First-principles data

Q: What does HSE06 on r2SCAN+rVV10 geometries give for P42/nmc tetragonal ZrO₂ containing 6.25% cerium on the metal sites (clamped to the polar phase's (111) plane at +1% biaxial strain, in its own lowest orientation, one quasi-random Zr30Ce2O64 cell) (remark: the same calculation in r2SCAN+rVV10 missed its lab check)?
A: The energy relative to the polar Pca21 film is 21.4 meV per formula unit.

Q: What does transition-state theory on HSE06-D3(BJ)//r2SCAN+rVV10 with a CCSD(T) cluster correction give for the etch step (*O)3SiF + HCl(g) → (*O)2SiClF + *OH (HCl breaking the Si-O back bond; once the site has reacted with 1 HF) on α-quartz SiO₂(0001) with a bare, siloxane-reconstructed surface (1.44 nm² cell) (remark: r2SCAN+rVV10 missed its lab check on barriers)?
A: The log10 of the rate of crossing the barrier in s⁻¹ (from the gas at 1 Torr, per free site, 25 °C) is -21.9, the log10 of the rate of crossing the barrier in s⁻¹ (from the gas at 1 Torr, per free site, 250 °C) is -11.6, the log10 of the rate of crossing the barrier in s⁻¹ (from the gas at 1 Torr, per free site, 600 °C) is -6.0, the log10 of the rate constant of crossing the barrier in s⁻¹ (from the adsorbed state, 25 °C) is -16.4 and the log10 of the rate constant of crossing the barrier in s⁻¹ (from the adsorbed state, 250 °C) is -4.7.

Q: What does PBEsol on HSE06 geometries give for La on Al's site next to interstitial H in alpha-Al2O3 in R-3c (charge 0, spin 1/2, about C1 symmetry, nucleus: O with 4 Al at 1.87 to 1.97 Å and 1 H at 2.02 Å, 2.02 Å from the atom with the most spin) (remark: this charge is never the stable one)?
A: The isotropic ¹⁷O hyperfine coupling a is -40.2 MHz, the axial ¹⁷O hyperfine coupling b (A∥ = a + 2b) is -10.4 MHz, the quadrupole coupling eQVzz/h of ¹⁷O is 2.11 MHz and the net spin on the atom (in its Voronoi cell) is 0.060 electrons.

Q: What does LAK on r2SCAN geometries give for Zn2SnO4 (P4122) with F on 1.56% of the O sites (7.7×10²⁰ cm⁻³) (periodic array of neutral dopants, site beside 3 Zn and 1 Sn, at the undoped r2SCAN lattice, site symmetry 1, no spin-orbit coupling) (remark: the same calculation in HSE06 missed its lab check; another form is close in energy, and other methods may prefer it)?
A: The rise of the absorption edge (undoped host with as many electrons in rigid bands) is 0.942 eV, the optical effective mass (undoped host with as many electrons in rigid bands) is 0.400 m_e and the unscreened plasma energy (undoped host with as many electrons in rigid bands) is 1.63 eV.